First-principles data

| crystal | symmetry | functional | E_form [eV/atom] |
|---|---|---|---|
| RbNd2CuS4 | #63 | DFT (r2SCAN) | -1.89 |